Simulation summary

monoclinic La3 S8 Y4 (space group C2/m) by r2SCAN => unscreened plasma energy of free electrons 3.89 eV, lowest plasmon 2.10 eV, width of clear window above plasmon 0.00 eV, plasmonic quality −ε1/ε2 at 633 nm 0.42, sunlight absorbed by an opaque piece 48 %, daylight through a 10 nm film 82 %
tetragonal Au2 Ba1 Ge2 (space group P4/nmm) by r2SCAN => unscreened plasma energy of free electrons 4.67 eV, least unscreened plasma energy over polarisations 3.16 eV, lowest plasmon 11.76 eV, plasmonic quality −ε1/ε2 at 633 nm 0.27, sunlight absorbed by an opaque piece 40 %, daylight through a 10 nm film 34 %
cubic Cu1 Ni4 S8 (space group F-43m) by r2SCAN => unscreened plasma energy of free electrons 2.47 eV, lowest plasmon 21.51 eV, sunlight absorbed by an opaque piece 50 %, daylight through a 10 nm film 30 %, mean interband ε2 from 800 to 2500 nm 20
monoclinic Pt4 Si3 Zn1 (space group Pm) by r2SCAN => unscreened plasma energy of free electrons 4.18 eV, least unscreened plasma energy over polarisations 3.08 eV, lowest plasmon 19.59 eV, sunlight absorbed by an opaque piece 51 %, daylight through a 10 nm film 24 %, width of hyperbolic range 0.15 eV
Y3Rh2Cu (space group P4/mmm) by r2SCAN => unscreened plasma energy of free electrons 4.80 eV, least unscreened plasma energy over polarisations 4.63 eV, lowest plasmon 11.57 eV, plasmonic quality −ε1/ε2 at 633 nm 0.45, sunlight absorbed by an opaque piece 40 %, daylight through a 10 nm film 44 %
orthorhombic calcium monosilicide (space group Pnma) by r2SCAN => unscreened plasma energy of free electrons 2.21 eV, least unscreened plasma energy over polarisations 1.64 eV, lowest plasmon 13.05 eV, interband onset 0.41 eV, sunlight absorbed by an opaque piece 61 %, daylight through a 10 nm film 26 %
cubic Ag1 Al1 Mg1 Pd1 (space group F-43m) by r2SCAN => unscreened plasma energy of free electrons 8.23 eV, lowest plasmon 2.36 eV, width of clear window above plasmon 0.00 eV, plasmonic quality −ε1/ε2 at 633 nm 4.0, sunlight absorbed by an opaque piece 23 %, daylight through a 10 nm film 68 %
monoclinic Bi1 Ca2 O6 Pd1 (space group P2_1/c) by r2SCAN => unscreened plasma energy of free electrons 2.18 eV, least unscreened plasma energy over polarisations 2.01 eV, lowest plasmon 0.65 eV, interband onset 0.80 eV, width of clear window above plasmon 0.15 eV, sunlight absorbed by an opaque piece 72 %
tetragonal Ag1 Ba4 Mg3 (space group P4/mmm) by r2SCAN => unscreened plasma energy of free electrons 3.74 eV, least unscreened plasma energy over polarisations 3.64 eV, lowest plasmon 8.50 eV, sunlight absorbed by an opaque piece 44 %, daylight through a 10 nm film 34 %, width of hyperbolic range 0.00 eV
orthorhombic Al4 Ni1 Pd1 Y2 (space group Amm2) by r2SCAN => unscreened plasma energy of free electrons 3.80 eV, least unscreened plasma energy over polarisations 2.72 eV, lowest plasmon 14.76 eV, plasmonic quality −ε1/ε2 at 633 nm 0.16, sunlight absorbed by an opaque piece 44 %, daylight through a 10 nm film 25 %
Mg2Ir3Sn (space group R-3m) by r2SCAN => unscreened plasma energy of free electrons 2.99 eV, least unscreened plasma energy over polarisations 2.60 eV, lowest plasmon 16.25 eV, plasmonic quality −ε1/ε2 at 633 nm 0.19, sunlight absorbed by an opaque piece 38 %, daylight through a 10 nm film 20 %
rhombohedral Al1 Ba1 Pd1 Pt1 (space group R3m) by r2SCAN => unscreened plasma energy of free electrons 4.41 eV, least unscreened plasma energy over polarisations 2.65 eV, lowest plasmon 23.24 eV, plasmonic quality −ε1/ε2 at 633 nm 0.45, sunlight absorbed by an opaque piece 40 %, daylight through a 10 nm film 41 %
tetragonal Ag2 As2 Sr1 (space group P4/nmm) by r2SCAN => unscreened plasma energy of free electrons 4.00 eV, least unscreened plasma energy over polarisations 1.86 eV, lowest plasmon 12.93 eV, sunlight absorbed by an opaque piece 51 %, daylight through a 10 nm film 43 %, width of hyperbolic range 0.89 eV
cubic Ga1 Pd1 Sc2 (space group Fm-3m) by r2SCAN => unscreened plasma energy of free electrons 5.47 eV, lowest plasmon 13.28 eV, sunlight absorbed by an opaque piece 48 %, daylight through a 10 nm film 44 %, mean interband ε2 from 800 to 2500 nm 8.3
orthorhombic Fe5 Si1 (space group Cmmm) by r2SCAN => unscreened plasma energy of free electrons 5.14 eV, least unscreened plasma energy over polarisations 4.79 eV, lowest plasmon 18.54 eV, plasmonic quality −ε1/ε2 at 633 nm 0.19, sunlight absorbed by an opaque piece 39 %, daylight through a 10 nm film 26 %
cubic Ag1 Ga1 La1 Mg1 (space group F-43m) by r2SCAN => unscreened plasma energy of free electrons 4.81 eV, lowest plasmon 11.74 eV, interband onset 0.33 eV, plasmonic quality −ε1/ε2 at 633 nm 0.40, sunlight absorbed by an opaque piece 40 %, daylight through a 10 nm film 25 %